Simulation summary

Calculations on B2 VRu (Pm-3m, cubic) (+1.2% uniaxial strain along [111]) with HSE06 yield a calculated band gap of 0.00 eV. When unstrained VRu (CsCl type, Pm-3m) is measured, the band gap is 0 eV (a metal, no gap).
Calculations on Ru2Al3 (I4/mmm) (at 5 GPa) with BEEF-vdW yield a calculated band gap of 0.00 eV.
Calculations on TiCo7 (Fm-3m, cubic) with MEAM (force field) yield an average volume per atom of 11.5 Å³ per atom.
Calculations on MgCd2Hg2Te5 (Imm2) with TPSS (remark: doubtful: it includes the strain energy of another functional's geometry) yield a formation enthalpy of -0.39 eV atom⁻¹.
With HSE06, we obtain for Ag5Te2Cl (C2/m, monoclinic) a formation enthalpy of -0.24 eV atom⁻¹.
Calculations on ordered Ta0.6Nb0.4C (Immm, orthorhombic) (+2.25% biaxial strain in the (010) plane) with PBEsol yield an average volume per atom of 11.4 Å³ per atom.
With PBEsol, we obtain for Cr4IrRhSi2 (P-4m2) (remark: doubtful) a calculated density of 9.559 g/cc, an average nearest-neighbor distance of 2.502 Å, a unit-cell edge length a of 4.096 Å, a lattice parameter c of 5.792 Å and a ⟨d_NN⟩ (Cr site, 8-fold coordination) of 2.508 Å.
With HSE12, we obtain for α-germanium telluride (+1.5% shear strain between [1-100] and [11-20]) a calculated band gap of 0.71 eV. When unstrained GeTe (R3m) is measured, the optical gap is 0.8 eV (crystalline, approximate absorption edge, probably Burstein-shifted above the true gap).
Calculations on Re2AlGaSi2 (Pmma, orthorhombic) with PBEsol yield an energy per atom referenced to the P4mm atomic arrangement of 6.713 meV atom⁻¹.
Calculations on tin carbide (P3m1, trigonal) with PBEsol yield an average DOS within approximately ±0.2 eV of the Fermi level of 0.210 states/eV per atom.
With r2SCAN, we obtain for Ca3FeRuSe8 (R3m) a calculated density of 4.532 g/cc, an average nearest-neighbor distance of 2.426 Å, a unit-cell edge length a of 6.667 Å, a lattice parameter c of 25.95 Å and a mean first-shell distance at the Se site of 2.284 Å.
With PET-OMat-S (machine-learned potential), we obtain for TaWRh4Ni2 (C2, monoclinic) an average volume per atom of 13.8 Å³ per atom.
Calculations on B6NP4As (P3m1, trigonal) (at 10 GPa) with PET-MAD-S 1.6 (machine-learned potential) yield an average volume per atom of 10.6 Å³ per atom.
Calculations on Rb2LiMnH6 (P-3m1, trigonal) with PBEsol yield an incompressibility of 17 GPa.
Calculations on Ti2PdAuGa4 (Amm2) with PBEsol yield an average volume per atom of 15.9 Å³ per atom.
Calculations on Li7NbO6 (R3, rhombohedral) (+1% biaxial strain in the (11-20) plane) with r2SCAN yield an average volume per atom of 9.2 Å³ per atom.